Computed values

DFT (LDA) predicts that GeS₂ in Ibam, No. 72 has a lowest optical phonon at the zone centre (negative if imaginary) of 85.41 cm⁻¹.
GFN1-xTB (tight binding) predicts that Sn₂GeSi₇ in Imm2, No. 44 has a lowest optical phonon at the zone centre (negative if imaginary) of 31.47 cm⁻¹.
WC predicts that stage-1 LiC₆ (+3% biaxial strain parallel to (0001)) has a lowest optical phonon at the zone centre (negative if imaginary) of 206.4 cm⁻¹.
DFT-PBEsol gives CdCoF₄ in Cmmm, No. 65 a lowest optical phonon at the zone centre (negative if imaginary) of 35.25 cm⁻¹.